Computed values

Crystal & Symmetry & System & Functional & Result \\
\hline
tetragonal Al2Pt4TiSc & P4/mmm & fixed ScTiNi4Al2 cell & BLYP & calculated band gap 0.00 eV \\
tetragonal Sn2Ag2Ba & I4/mmm & +0.75% equibiaxial strain in (100) & TM & density of states within about 0.2 eV of the Fermi level 0.367 states/eV per atom; energy relative to the unstrained cell 0.858 meV/atom; mean in-plane stress, positive in tension 0.851 GPa \\
rhombohedral ThSrBr6 & R-3 & fixed SrThCl6 cell & PBEsol & calculated smallest direct gap 4.078 eV \\
Ge3Si6C & Cm & +3% uniaxial strain along [001] & r2SCAN+rVV10 & energy relative to the unstrained cell 10.71 meV/atom; uniaxial stress, positive in tension 6.071 GPa \\
rhombohedral VNa3H6 & R-3 & - & PET-OMat-S (machine-learned potential) & lowest optical phonon at the zone centre (negative if imaginary) -187.4 cm⁻¹ \\
monoclinic In5Sb3As2 & C2 & - & SCAN+rVV10 & formation energy -0.20 eV/atom \\
trigonal Ag2PbSe2 & P-3m1 & - & r2SCAN & volume 24.6 Å³/atom \\
monoclinic Ga6Se5S & Cm & - & HSE06+D3(BJ) & volume 23.2 Å³/atom \\
tetragonal VLaO4 & P4/nbm & under an applied pressure of 1.5 GPa & r2SCAN & density 5.313 g/cm³; mean distance to the nearest neighbour 1.854 Å; shortest distance from V to another atom 1.722 Å \\
Li3VO4 & C2/m & - & HSE06 & density 3.431 g/cm³; mean distance to the nearest neighbour 1.898 Å; lattice constant a 9.599 Å; lattice constant b 2.856 Å; lattice constant c 4.925 Å; β of the conventional cell 103.3 ° \\
monoclinic InAg5O4 & P2/m & - & r2SCAN & mean distance from the Ag site to its first shell of neighbours 2.625 Å \\
orthorhombic NiIr & Pmmn & - & r2SCAN & density of states within about 0.2 eV of the Fermi level 1.133 states/eV per atom; mean Fermi velocity 3.008 10⁵ m/s; Drude plasma energy (mean over directions) 5.527 eV; resistivity times mean free path, ρλ (mean over directions) 6.877 10⁻¹⁶ Ω m² \\